Simulation summary

Task: estimate the PBEsol result for Co diffusion along the Σ3 (111)[1-10] symmetric tilt grain boundary in fcc Cu (remark: the same calculation in r2SCAN missed its lab check).
Answer: segregation energy from its most stable site in bulk Cu (negative if bound) 0.01 eV

Task: estimate the PBEsol result for diffusion of Ag along the Cu(111)–Ru(0001) coincidence boundary (coincidence lattice with 13:12 surface cells, θ = 16.1°, ε(Ru) = -2.7%, -2.7%) (remark: the same calculation in r2SCAN missed its lab check; an idealized interface).
Answer: segregation energy from its most stable site in bulk Cu (negative if bound) -0.04 eV

Q: What does PBEsol give for B diffusion along the coincidence-site-lattice interface between Cu(111) and Ta-terminated WC-structured TaN(0001) (surface cell ratio 4:3, misorientation 30°, ε1 = -0.6% and ε2 = -0.6% in TaN) (remark: the same calculation in r2SCAN missed its lab check; an idealized interface)?
A: The segregation energy from its most stable site in bulk Cu (negative if bound) is -1.41 eV.

Task: estimate the RPBE result for H diffusion along the coincidence interface of Cu(111) with N-terminated wurtzite AlN(000-1) (surface cell ratio 13:9, misorientation 13.9°, ε1 = -2.2% and ε2 = -2.2% in AlN) (remark: the same calculation in r2SCAN missed its lab check; an idealized interface; some host atoms leave their sites in the lowest form; the cell's two interfaces act on each other across the thin layer).
Answer: segregation energy from its most stable site in bulk Cu (negative if bound) -1.21 eV